NaKF2 in R-3m; DFT (PBEsol); lowest zone-center optical phonon frequency (negative if imaginary) 135.1 cm-1; average high-frequency dielectric constant 1.991; mean long-wavelength refractive index 1.411; optical anisotropy Δn (ne − no) 0.001
Li2MgSnS4 in P2/m, No. 10, in the unit cell of Li2MgSnSe4; DFT (PBEsol) (remark: without LO-TO splitting); highest Γ-point phonon frequency 316 cm-1
LaY2LuO6 in P3m1, No. 156; hybrid DFT (HSE06); formation energy from the elements -3.58 eV atom⁻¹
LaInSe3 in Pnma, No. 62; DFT (PBEsol); lowest zone-center optical phonon frequency (negative if imaginary) 38.87 cm-1
AgGaS2 in R3m, No. 160; r2SCAN+D3(BJ); calculated minimum direct band gap 1.210 eV; vs observed: AgGaS2 (chalcopyrite, I-42d): band gap = 2.68 eV
PdB in I4_1/amd, No. 141; DFT (r2SCAN); density ρ 9.207 g cm⁻³; mean NN distance 1.999 Å; lattice parameter along the a axis 3.362 Å; unit-cell edge length c 14.96 Å; average distance from the Pd site to its 7 nearest neighbors 2.406 Å
In5Ga2P5As2 in R3m, No. 160, -1.5% isotropic strain within the (0001) plane; PET-MAD-S 1.6 (machine-learned potential); E_strained − E_unstrained 4.916 meV/atom; mean in-plane stress σ∥ (positive = tensile) -2.148 GPa
InAlP2 in P-4m2, No. 115; AM05; average volume per atom 22.8 Å³/atom